Compound & Case & Method & Remark & Result \\
\hline
NbAu2(11-20)/Ca3Ti2O7(100) & - & r2SCAN+rVV10 with HSE06 band edges & this method failed a lab check: a barrier's change between two metals on one substrate & electron barrier 0.78 eV; hole barrier 3.26 eV \\
hexagonal YSi2(10-11)/ZrSe3(001) & - & r2SCAN+rVV10 with HSE06 band edges & this method failed a lab check: a barrier's change between two metals on one substrate & electron barrier 0.06 eV; hole barrier 0.88 eV \\
InAs(100) with a WIr overlayer & - & r2SCAN with HSE06 band edges & this method failed its lab check & electron barrier -0.16 eV; hole barrier 0.41 eV \\
F-43m ZnTe(100) on I-42d CdSnAs2(100), fit 3 & - & r2SCAN+rVV10 with HSE06 band edges & not checked against measurements & valence offset (film less substrate) -0.51 eV; conduction offset (film less substrate) 1.33 eV \\
In_Si at the NiSi2(110)/Si(110) interface & 1.59×10¹⁴ cm⁻² & r²SCAN & an idealized interface; this method failed its lab check & electron barrier 0.38 eV; hole barrier 0.40 eV \\
LaO0.91N0.39 in contact with GaN & - & dielectric-dependent PBE0 & a learned potential made the glass & calculated insulator gap 2.800 eV \\
ZnSe(110)/AgInS2(110) & - & r2SCAN+rVV10 with HSE06 band edges & not checked against measurements & valence offset (film less substrate) 0.08 eV; conduction offset (film less substrate) 0.97 eV \\
CaF2(111)/SiO2(110) (I-42d) & - & r2SCAN+rVV10 with HSE06 band edges & - & valence offset (film less substrate) -0.97 eV; conduction offset (film less substrate) 0.69 eV \\
WSe2(0001)/AgCoO2(0001) & - & r2SCAN+rVV10 with HSE06 band edges & - & valence offset (film less substrate) 0.17 eV; conduction offset (film less substrate) -1.21 eV \\
ZrO2–crystalline Hf3TiN4 interface, with 2 O/nm² at the interface & - & r²SCAN & a learned potential made the glass; this method failed its lab check & effective work function 3.684 eV \\
Si0.53125Ge0.46875/Si0.15625Ge0.84375 on Ge(001) & - & HSE06+SOC & - & electron barrier from the first layer into the second 0.402 eV; hole barrier from the first layer into the second -0.204 eV; calculated first layer's gap 0.646 eV; calculated second layer's gap 0.844 eV \\
BaMg2As2(10-11)/SrTa4O11(11-22) stack & - & r2SCAN+rVV10 & - & work of separation 0.88 J/m²; shortest distance across 1.94 Å; interface dipole -0.66 eV \\
Pd2Ga on AlGaN2(0001) & - & r2SCAN with HSE06 band edges & this method failed its lab check & electron barrier 1.90 eV; hole barrier 2.28 eV \\
Au(001) bonded to TaN-terminated ε-Fe2N-structured Ta2N(−12−11) & - & r2SCAN+rVV10 & - & work of separation 3.53 J/m²; work of adhesion (at most twice the metal's surface energy) 2.79 J/m²; contact angle 0 degrees; spacing 2.06 Å \\
1L MoTe2/VSe2 & - & r2SCAN+rVV10 & - & unrelaxed work of separation 0.312 J/m²; spacing 3.57 Å; work function of the contact 5.194 eV; change of vacuum level on adding the sheet -0.300 eV \\
a-SiO2/largely crystalline HfO2 with a layer of (Tb,Tm)Ox, Tb:Tm = 50:50 & - & r²SCAN & a learned potential made the glass & threshold shift -0.295 V; added thickness 2.561 Å; energy per cation from its crystalline oxide 0.006 eV \\
Pm-3m CuAu3(110) on F-43m YNiBi(110) & - & r2SCAN+rVV10 & this method failed a lab check: work of separation & work of separation 2.19 J/m² \\
TaIr3(100)/SrTiO3(100) & - & r2SCAN+rVV10 with HSE06 band edges & this method failed a lab check: a barrier's change between two metals on one substrate & electron barrier 0.34 eV; hole barrier 3.00 eV \\
Nb2AgS4 homobilayer & - & r2SCAN+rVV10 & this method failed a lab check: work of separation & work of separation 0.40 J/m² \\
YbSi2(11-20)/InSe(0001) (P-6m2) stack & - & r2SCAN+rVV10 & - & shortest distance across 3.07 Å; interface dipole -0.29 eV \\
TiAl(110)/hexagonal ZnS(10-10) [4H polytype] & - & r2SCAN+rVV10 with HSE06 band edges & this method failed a lab check: a barrier's change between two metals on one substrate & electron barrier 1.25 eV; hole barrier 2.19 eV \\
ZrO2–crystalline IrMo interface, with 4.5 O/nm² at the interface & - & r²SCAN & a learned potential made the glass; this method failed its lab check & effective work function 4.634 eV \\
Si0.5Ge0.5 on (110) Si with In substitution for either Ge or Si at the interface & 0.6×10¹⁴ cm⁻² & r²SCAN & the alloy is an ordered stand-in & segregation energy (from the interior of Si) -0.20 eV; segregation energy (from the interior of Si0.5Ge0.5) 0.02 eV \\
Mo3Si on H-terminated diamond(001) & - & r2SCAN with HSE06 band edges & this method failed its lab check & electron barrier 4.91 eV; hole barrier 0.39 eV \\